First-principles data

We ran HSE06 hybrid DFT on ordered In0.125Al0.875N (space group Cm) and found that its net moment is 0.00 μB/atom.

When Sr4TiTa3O12 (space group Im-3m) is calculated with r2SCAN meta-GGA (remark: the magnetic order is undecided), the net moment is 0.00 μB/atom.